Calculated properties

Q: What does SevenNet-0 (machine-learned potential) give for a neutral Co(Ni) center (next to 8 Cu and 4 Ni) in CoNi3Cu4 (P-4m2) (32-atom cell, from the pure elements)?
A: The formation energy is 0.3 eV.

Q: What does MACE-MPA-0 (machine-learned potential) give for a neutral C vacancy in MgSnC2O6 (R-3) (40-atom cell, from the pure elements)?
A: The formation energy is 4.7 eV.

Task: estimate the r2SCAN result for a neutral Mg(Ba) center in Ba2Mg6Ga3 (P31m) (33-atom cell, from the pure elements) (remark: doubtful: it includes the strain energy of another functional's geometry).
Answer: formation energy 1.8 eV

Task: estimate the PBEsol result for a neutral Pb vacancy (site 1 of 3) in Pb3Cd3S4Se2 (Cm) (36-atom cell, from the pure elements).
Answer: formation energy 2.2 eV

Q: What does PBEsol give for a neutral V(O) center (5-fold site) in CaZnO2 (Pnma) (32-atom cell, from the pure elements)?
A: The formation energy is 4.2 eV.

Q: What does HSE06 give for a neutral V(B) center in Li2BF5 (I4_1/amd) (32-atom cell, from the pure elements) (remark: doubtful: it includes the strain energy of another functional's geometry)?
A: The formation energy is 16.1 eV.

Q: What does vdW-DF give for a neutral V(Al) center (4-fold site) in LaIr2CoAl4 (R-3m) (32-atom cell, from the pure elements) (remark: doubtful: it includes the strain energy of another functional's geometry)?
A: The formation energy is 2.1 eV.

Q: What does MACE-MPA-0 (machine-learned potential) give for a neutral V(Se) center (site 3 of 5) in Nb2W2S3Se5 (Pm) (24-atom cell, from the pure elements) (remark: doubtful: it includes the strain energy of another functional's geometry)?
A: The formation energy is 2.6 eV.

Q: What does HSE06 give for a neutral Ga(Al) center in Hf2Ga2Al (Fdd2) (30-atom cell, from the pure elements) (remark: doubtful: it includes the strain energy of another functional's geometry)?
A: The formation energy is 0.0 eV.

Q: What does r2SCAN give for a neutral Ge(Ni) center in LaNiRuGe2 (I-4m2) (25-atom cell, from the pure elements)?
A: The formation energy is 1.7 eV.

Task: estimate the MACE-MPA-0 (machine-learned potential) result for a neutral V(Ir) center (site 4 of 5) in ScHf3Ir12 (P4/mmm) (32-atom cell, from the pure elements).
Answer: formation energy 2.2 eV

Task: estimate the r2SCAN result for a neutral B(i) center in MgTi2Rh3 (P4/mmm) (24-atom cell, from the pure elements).
Answer: formation energy 1.5 eV

Q: What does r²SCAN+rVV10 give for a neutral Ga vacancy in V2CoGa (P4/mmm) (32-atom cell, from the pure elements)?
A: The formation energy is 3.4 eV.

Q: What does PBEsol give for a neutral Hf(Cu) center (site 3 of 5) in YHfCu10 (Pmmm) (24-atom cell, from the pure elements)?
A: The formation energy is 0.8 eV.

Task: estimate the HSE06 result for a neutral Sc(Pd) center in Sc2Pd2Sn (R-3m) (35-atom cell, from the pure elements) (remark: doubtful: it includes the strain energy of another functional's geometry).
Answer: formation energy 2.3 eV

Task: estimate the rVV10 result for a neutral V(In) center (next to 1 In and 3 Se) in InGaSe2 (P-6m2) (48-atom cell, from the pure elements) (remark: doubtful).
Answer: formation energy 2.3 eV

Q: What does HSE06+D3(BJ) give for a neutral Ga-on-Se antisite (site 5 of 8) in InGa3Al4Se8 (P3m1) (48-atom cell, from the pure elements) (remark: doubtful: it includes the strain energy of another functional's geometry)?
A: The formation energy is 3.4 eV.

Q: What does HSE06 give for a neutral V(Ta) center (17-fold site) in Ta5BGe3 (P6_3/mcm) (36-atom cell, from the pure elements) (remark: doubtful: it includes the strain energy of another functional's geometry)?
A: The formation energy is 2.3 eV.

Task: estimate the r²SCAN+SOC result for a neutral Te vacancy in Pd2NiTe6 (P-31m) (27-atom cell, from the pure elements).
Answer: formation energy 1.2 eV

Task: estimate the SG4 result for a neutral V(Al) center in Y2ZnAl (Fm-3m) (32-atom cell, from the pure elements) (remark: doubtful: it includes the strain energy of another functional's geometry).
Answer: formation energy 1.9 eV

Task: estimate the r2SCAN result for a neutral V(Pt) center in PtPdSi2 (P2_1/m) (32-atom cell, from the pure elements).
Answer: formation energy 2.4 eV

Q: What does r²SCAN+rVV10 give for a neutral O(i) center in NbFeB4 (P6/mmm) (24-atom cell, from the pure elements)?
A: The formation energy is 3.9 eV.

Q: What does PBEsol give for a neutral Fe interstitial in Na2FeSe2 (Ibam) (30-atom cell, from the pure elements) (remark: not the ground state)?
A: The formation energy is 2.1 eV.

Q: What does r2SCAN give for a neutral Si vacancy (site 2 of 5) in Sn2Si5C4Ge3 (P1) (28-atom cell, from the pure elements)?
A: The formation energy is 0.3 eV.

Q: What does PBEsol+D3(BJ) give for a neutral V(O) center (site 4 of 4) in MgCd3Zn2O6 (R3) (24-atom cell, from the pure elements) (remark: doubtful: it includes the strain energy of another functional's geometry)?
A: The formation energy is 2.8 eV.

Q: What does r2SCAN give for a neutral O interstitial in Ba2InGa7 (P-4m2) (30-atom cell, from the pure elements)?
A: The formation energy is -2.9 eV.

Q: What does r2SCAN give for a neutral V(Mn) center in LaMn2Al2C (P4/mmm) (24-atom cell, from the pure elements) (remark: doubtful: the cell may not be fully relaxed)?
A: The formation energy is 1.5 eV.

Q: What does MACE-MPA-0 (machine-learned potential) give for a neutral S vacancy in SnGe2STe2 (P3m1) (24-atom cell, from the pure elements)?
A: The formation energy is 1.4 eV.

Task: estimate the HSE06 result for a neutral Cl vacancy (site 1 of 3) in La4CoCl5 (C2/m) (30-atom cell, from the pure elements) (remark: doubtful: it includes the strain energy of another functional's geometry).
Answer: formation energy 4.4 eV

Q: What does PET-OMat-S (machine-learned potential) give for a neutral V(Ca) center in CaIn6Sn (P4/mmm) (32-atom cell, from the pure elements)?
A: The formation energy is 1.7 eV.

Task: estimate the PET-OMat-S (machine-learned potential) result for a neutral H(i) center in TaW7 (P-4m2) (32-atom cell, W-rich).
Answer: formation energy 0.3 eV

Task: estimate the PBEsol result for a neutral V(In) center (site 2 of 5) in In5Ga2P3As4 (Cm) (42-atom cell, from the pure elements).
Answer: formation energy 3.0 eV